Compound	Space group	System	Functional	Remark	Result
orthorhombic Y$_{3}$ScAg$_{6}$	Amm2	-	r²SCAN	-	density 7.386 g/cm³; mean distance to the nearest neighbour 2.983 Å; lattice constant a 5.123 Å; lattice constant b 5.128 Å; lattice constant c 16.41 Å; mean distance from Sc to its 14 nearest neighbours 3.230 Å
trigonal CsLiPdF$_{6}$	P312	-	GGA-PBEsol	-	bulk modulus 25 GPa
cubic InSnBi	F-43m	-	PBEsol+D3(BJ)	-	calculated band gap 0.0 eV
tetragonal WPt$_{4}$	I4/m	-	GGA-PBEsol	-	elastic constant C33 441.6 GPa; elastic constant C44 163.1 GPa; highest zone-centre vibration of the computed cell 178.5 cm⁻¹; Poisson's ratio (Hill average) 0.321; longitudinal speed of sound in a polycrystal 4.721 km/s; transverse speed of sound in a polycrystal 2.425 km/s
BaMgS2O8	R-3	-	LDA	-	electron effective mass 0.49 m_e
CuNiGe3O8	Cm	-2.25% biaxial strain in the (100) plane	HSE	-	lowest optical phonon at the zone centre (negative if imaginary) 159.7 cm⁻¹
monoclinic BiAsTe	C2/m	at p = 1 GPa	HSE06+D3(BJ)	without LO-TO splitting	highest zone-center phonon 231 cm-1
monoclinic Cd$_{2}$MnI$_{2}$Cl$_{4}$	C2/m	-	r2SCAN+rVV10	-	volume 29 Å³/atom